First-principles data

HSE06 on r2SCAN geometries predicts that an O atom (bonded to 2 Ga and 1 Zn; 3.65 Å from the defect) at an O vacancy holding two H (charge +2; as one H on metal and a hydroxyl; the missing O was bonded to 1 Ga and 2 Zn; nearest metals Ga at 1.8 Å, Zn at 2.5 Å, Zn at 2.8 Å, In at 3.1 Å and Ga at 3.7 Å) in low-density non-crystalline InGaZnO4 (mass density 4.75 g/cm³) (remark: such values missed their lab check; a learned potential made the glass) has a quadrupole coupling C_Q of ¹⁷O of 5.29 MHz.